Simulation summary

| crystal | system | method | remark | result |
|---|---|---|---|---|
| elementary step *Al(CH₃)₂ + *MoF₆ → *Al(CH₃)₂F + *MoF₅ on the Mo(110) surface | - | RPBE//rev-vdW-DF2 | an adsorbed state has a lower form, perhaps behind a barrier; only an estimate, as no saddle converged; the top lies below the separated reactants or products | activation barrier from the separately adsorbed reactants -0.02 eV |
| reaction CH₃CH* + O* → CH₃C* + OH* on the Ru(10-15) surface | - | optB88-vdW//rev-vdW-DF2 | the same calculation in rev-vdW-DF2 missed its lab check | activation barrier from the separately adsorbed reactants 1.53 eV |
| reaction NH₃* + O* → NH₂* + OH* on Rh(111) precovered with 9.9 O per nm² | simulation cell of 1.01 nm² in the surface plane | optB88-vdW//rev-vdW-DF2 | the same calculation in rev-vdW-DF2 missed its lab check on clean surfaces' barriers; the layer rearranges into a higher form than its reference, and a lower one may exist; the search may have missed a lower arrangement of the layer | activation barrier from the separately adsorbed reactants 1.32 eV; reverse activation barrier from the separately adsorbed products 0.64 eV; energy of the transition state less that on the clean surface, both relative to the gas 1.62 eV |